First-principles data

formula	space group	case	measured	method	remark	result
CoV	Pm3̄m	-	-	PBEsol+SOC	-	net magnetic moment μ 0.91 μB/atom
ZnPd₂Ta	P4/mmm	-	-	HSE06	-	formation enthalpy -0.55 eV per atom
Zn2Sn2Bi2PAs	P1	-	-	HISS	-	theoretical bandgap 0.31 eV
TiP-type zirconium monoarsenide	-	sheared by +3.6% between the [112̄0] and [0001] axes	-	r2SCAN	-	mean nearest-neighbour distance 2.670 Å; shortest center-to-vertex distance in the Zr coordination polyhedron 2.642 Å; distance from zirconium to the furthest atom in its first coordination sphere 2.851 Å
InScTe₂	R3̄m	-	-	SCAN	-	DOS within ~0.2 eV of EF 0.209 states/eV per atom; Fermi-surface average of vF 2.413 10⁵ m/s
Ga₂ZnSeS₃	Cm	-	-	r2SCAN	-	volume per atom 21.6 Å^3/atom
ordered Ba₀.₅Sr₁.₅Zn	P4mm	-	-	HISS	-	theoretical bandgap 0.00 eV
IrAg₂Sc₃	P3̄m1	-	-	WC	-	DOS within ~0.4 eV of EF 0.720 states/eV per atom
Ga₃AgAs₂Se₂	P4̄m2	-1.2% (110) biaxial strain	-	PET-MAD-S 1.6+D3(BJ) (machine-learned potential)	without LO-TO splitting	highest optical phonon frequency at Γ 277 1/cm
VGaBa₂O₆	Fm3̄m	-	-	r2SCAN	-	crystallographic density Dx 6.644 g/cm3; mean nearest-neighbour distance 2.098 Å; lattice parameter a 7.890 Å; ⟨d⟩ from the V site to its 6 NNs 1.909 Å
Rb₃SbSe₄	I4̄3m	-	-	HSE06	-	volume per atom 37.3 Å^3/atom
TiWTa₂C₄	Cmmm	-	-	LAK	doubtful: it includes the strain energy of another functional's geometry	formation enthalpy -0.55 eV per atom
CdLi₂GeS₂Se₂	C2	-	-	HSE06	-	theoretical bandgap 2.87 eV
ordered Si₀.₅Sn₀.₅	R3̄m	-	-	PET-OMat-S (machine-learned potential)	-	volume per atom 27.9 Å^3/atom
CuLaSr₂	P4mm	lattice parameters set to Ca₂LaCu values	-	PBEsol+SOC	-	DOS within ~0.2 eV of EF 1.267 states/eV per atom
Li₂KSbSe₃S	Cm	-	-	r2SCAN	-	mean electronic dielectric constant ε∞ 4.668; mean long-wavelength refractive index 2.160
SnAuHf₆	Pm3̄	-	-	PBEsol	-	maximum zone-centre vibrational frequency of the computational cell 217.9 1/cm; Poisson's ratio (Hill) 0.264; aggregate compressional wave velocity VP 3.976 km s⁻¹; shear sound speed (polycrystalline) 2.250 km s⁻¹; Debye temperature (elastic) 273.4 K
Bi₂Li₂RbK₃	Pm	-	-	PBEsol	-	formation enthalpy -0.42 eV per atom
KCdSbBr3Cl3	P1	-	-	r2SCAN	-	formation enthalpy -1.32 eV per atom
Y2Cu2Te	P-6m2	-	-	r2SCAN	-	B0 75 GPa
OsB	P-6m2	-	-	PBEsol	-	DOS within ~0.2 eV of EF 0.266 states/eV per atom; Fermi-surface average of vF 7.400 10⁵ m/s; shear modulus (VRH average) 226.0 GPa; VRH-averaged elastic modulus E 566.8 GPa; elastic stiffness c11 659.4 GPa; elastic stiffness c12 225.8 GPa
rock-salt ScN	Fm-3m	-	smallest direct gap 2.1 eV (rock-salt)	HSEsol	-	theoretical direct gap Eg,dir 1.866 eV
Al₂Ga₂N₃P	Cmm2	-	-	PET-OMAD-S (machine-learned potential)	-	shear modulus (VRH average) 79.52 GPa; VRH-averaged elastic modulus E 202.2 GPa; Poisson's ratio (Hill) 0.272; empirically predicted hardness HV 12.01 GPa; aggregate compressional wave velocity VP 7.714 km s⁻¹; shear sound speed (polycrystalline) 4.320 km s⁻¹
BiScO₄	Cmmm	-	-	B3LYP	-	theoretical direct gap Eg,dir 1.987 eV
Pd₃Al	Pm3̄m	-	-	PET-OMat-S (machine-learned potential)	without LO-TO splitting	highest optical phonon frequency at Γ 225 1/cm
SnInAg₂Sb₂	Cm	-	-	PBEsol	-	crystallographic density Dx 8.339 g/cm3; mean nearest-neighbour distance 2.940 Å; mean nearest-neighbour (NN) distance of indium for a coordination number of 15 3.401 Å; mean nearest-neighbour (NN) distance of tin for a coordination number of 15 3.401 Å
BiYK₂Se₄	P2/m	-	-	PET-OMat-S (machine-learned potential)	-	B0 34 GPa
La3P2S	Immm	-	-	WC	-	volume per atom 26.3 Å^3/atom
CoVSi	P6̄2m	-	-	HLE17	-	DOS within ~0.2 eV of EF 0.514 states/eV per atom; spin polarization P close to the Fermi level 20.91 %; highest spin magnetic moment among all atomic sites 1.893 Bohr magnetons
NbLa₂KO₆	C2/m	+3% biaxial strain in (010), no Poisson relaxation	-	HSE06	-	min. optical phonon freq. at Γ (imag. as negative) 77.33 1/cm
GaAl2N3	I4/mmm	-	-	PET-MAD-S 1.6 (machine-learned potential)	-	min. optical phonon freq. at Γ (imag. as negative) 206.4 1/cm; directionally averaged lattice thermal conductivity κL at 300 K 21.24 W/m·K; κL perpendicular to c at 300 K 22.86 W/m·K; phonon thermal conductivity along the c-axis at 300 K 18.00 W/m·K; κl,avg (300 K, no isotope scattering) 21.37 W/m·K
GaZnPdRu	F4̄3m	-	-	PBEsol	without LO-TO splitting	highest optical phonon frequency at Γ 215 1/cm